Crystal & Theory & Remark & Result \\
\hline
Mo((CH3)3CN)N adsorbed on Mo/N-terminated β-Mo2N(001) & rev-vdW-DF2 & the program warned about an electronic state & shortest bond from adsorbate Mo to surface Mo 2.65 Å; shortest bond from adsorbate N to surface Mo 1.86 Å; C-C bond length within the adsorbate 1.54 Å; longest Mo-N bond length within the adsorbate 1.93 Å; C-N bond length within the adsorbate 1.45 Å \\
Mo(N(CH3)2)3 adsorbed on Mo(110) & rev-vdW-DF2 & - & shortest bond from adsorbate Mo to surface Mo 2.38 Å; shortest bond from adsorbate N to surface Mo 2.17 Å; longest Mo-N bond length within the adsorbate 2.19 Å; longest C-N bond length within the adsorbate 1.48 Å \\